DFT results

1. CsKAs2P (space group Fmmm, #69): r²SCAN+rVV10 nearest neighbours (As–P) 2.27 Å, nearest neighbours (K–P) 3.40 Å, nearest neighbours (Cs–P) 3.70 Å
2. Na2CoGaO4 (space group R-3m, #166): r²SCAN+U electron density of states mass 9.6 m_e, effective density of conduction states at 300 K 7.5e+20 per cm³, distance to the next conduction band 0.50 eV, hole mass 4.9 m_e, hole density of states mass 13 m_e, effective density of valence states at 300 K 1.2e+21 per cm³
3. TlCuSe (space group P4/nmm): r²SCAN+rVV10 shear modulus 7.4 GPa, Young's modulus 20.8 GPa, Poisson ratio 0.40, density 8.61 g/cm³, hydrostatic bulk modulus 35.4 GPa, universal anisotropy index 4.2
4. Sc3O3(PO4) (space group R3m): r2SCAN electron density of states mass 9.0 m_e, effective density of conduction states at 300 K 6.8e+20 per cm³, distance to the next conduction band 0.25 eV, hole mass 3.3 m_e, hole density of states mass 9.1 m_e, effective density of valence states at 300 K 6.9e+20 per cm³
5. K2LiNbO4 (space group P21/c, #14): HSE06 computed band gap 5.9 eV
6. Hf3Ti2Cu3 (space group Immm, #71): r2SCAN field gradient Vzz (Ti) -2.05 ×10²¹ V/m², field gradient's asymmetry (Ti) 0.55, quadrupole coupling size (Ti) 12.2 MHz, highest NQR line (Ti) 2.54 MHz
7. TiNbGa2 (space group Amm2): r2SCAN mean Bader charge (Ti) 1.27 e, mean Bader charge (Nb) 0.76 e, mean Bader charge (Ga) -1.01 e
8. CuAl (space group Cm): r2SCAN mean Bader basin volume (Cu) 16.8 Å³, mean Bader basin volume (Al) 9.4 Å³
9. AgZnF5 (space group P-1, #2): r2SCAN mean Bader charge (Ag) 1.54 e, mean Bader charge (Zn) 1.58 e, mean Bader charge (F) -0.62 e
10. K3PbMg2Cl9 (space group P-3m1, #164): r²SCAN shifted to the HSE06 gap+SOC refractive index at 589 nm (across c) 1.75, refractive index at 589 nm (along c) 1.79
11. Li5Pt2Si (space group P-4m2, #115): r2SCAN nearest neighbours (Li–Pt) 2.47 Å, nearest neighbours (Pt–Si) 2.47 Å, nearest neighbours (Li–Li) 2.54 Å
12. La2MoN3 (space group Immm): r2SCAN width of hyperbolic range 0.36 eV, mean interband ε2 from 800 to 2500 nm 6.6
13. Ca2LaBi5 (space group I4/mmm): r²SCAN+rVV10 shear modulus 15.3 GPa, Young's modulus 41.7 GPa, Poisson ratio 0.36, density 8.53 g/cm³, hydrostatic bulk modulus 51.0 GPa, universal anisotropy index 0.69
14. BaAu2Te2S6 (space group P-1): r²SCAN+rVV10 energy above hull 141 meV/atom, cohesive energy 3.42 eV/atom, density 4.84 g/cm³, formation energy with spin-orbit coupling -0.382 eV/atom
15. La8C8Cl5 (space group P21/c, #14): r2SCAN formation energy -1.3 eV per atom
16. CaYGa4 (space group P6/mmm, #191): r2SCAN interband ε2 (3 eV) 11, interband ε2 (5 eV) 8.3